Simulation summary

La$_{2}$CuAu [Pmc2$_{1}$, no. 26] by r2SCAN -> bare conduction-electron plasma energy E$_{p}$ 2.49 eV, minimum unscreened plasma energy over polarizations 2.22 eV, lowest plasmon energy 11.20 eV, localized surface plasmon resonance quality factor −ε$_{1}$/ε$_{2}$ at 633 nm 0.65, absorptance averaged over the solar spectrum in the opaque limit 38 %, T$_{lum}$ (film thickness 10 nm) 37 %
Sr2Pt2Bi [C2/c] by r2SCAN+rVV10 -> bare conduction-electron plasma energy E$_{p}$ 2.66 eV, minimum unscreened plasma energy over polarizations 2.04 eV, lowest plasmon energy 11.45 eV, absorptance averaged over the solar spectrum in the opaque limit 52 %, T$_{lum}$ (film thickness 10 nm) 31 %, width of the hyperbolic region 0.00 eV
ordered W$_{0.5}$Mo$_{0.5}$ [Cmme, no. 67] by r2SCAN -> bare conduction-electron plasma energy E$_{p}$ 7.86 eV, minimum unscreened plasma energy over polarizations 7.75 eV, lowest plasmon energy 11.03 eV, absorptance averaged over the solar spectrum in the opaque limit 36 %, T$_{lum}$ (film thickness 10 nm) 15 %, width of the hyperbolic region 0.00 eV
La3Ag9Au2 [Immm] by r2SCAN -> bare conduction-electron plasma energy E$_{p}$ 3.49 eV, minimum unscreened plasma energy over polarizations 2.87 eV, lowest plasmon energy 8.64 eV, localized surface plasmon resonance quality factor −ε$_{1}$/ε$_{2}$ at 633 nm 0.69, absorptance averaged over the solar spectrum in the opaque limit 36 %, T$_{lum}$ (film thickness 10 nm) 37 %